Computed values

SiO2/Si(001) stack (structure 3), Si dangling bond (backed by three Si, a model of the Pb1 centre) (charge +1; 1.4 Å into the Si from the interface; nearest its centre are Si at 0.0 Å, Si at 2.3 Å and Si at 2.3 Å) in a stack by PBEsol on HSE06 geometries (remark: atoms' shifts narrowly missed their lab check; one small model of the interface) → initial-state Si 2p XPS shift produced by the defect at a single atomic site 0.0 Å from its center 1.41 eV, initial-state Si 2p core-electron binding energy shift (ΔCEBE) induced by the defect on one atom lying 2.3 Å from its centre, the lower in value of 2 classes at that radius 0.56 eV, defect-induced chemical shift of the silicon 2p binding energy (initial state, one atom, higher-valued of 2 environments at 2.3 Å from the defect centre) 0.67 eV, initial-state Si 2p XPS shift produced by the defect at a single atomic site 2.4 Å from its center 0.60 eV, initial-state Si 2p XPS shift produced by the defect at a single atomic site 3.1 Å from its center 0.62 eV, initial-state O 1s XPS shift produced by the defect at a single atomic site 3.2 Å from its center 0.44 eV